First-principles data

melt-quenched amorphous InGaZnO₄ (quench rate 3 K/ps), O atom (bonded to 1 In, 1 Ga and 2 Zn; 3.95 Å from the defect) at an O vacancy (charge +2; the missing O was bonded to 2 In, 1 Ga and 1 Zn; nearest metals Zn at 2.0 Å, In at 2.4 Å, Ga at 2.6 Å, In at 2.8 Å and Zn at 3.2 Å) by DFT (r2SCAN) (remark: not checked against measurements; a learned potential made the glass; without the cell's charged background, about 0.2 eV higher per unit of positive charge; with the core hole its sign may differ) → initial-state chemical shift of the O 1s binding energy from its mean in the defect-free film 0.35 eV, change in the atom's initial-state O 1s binding energy on introducing the defect -0.03 eV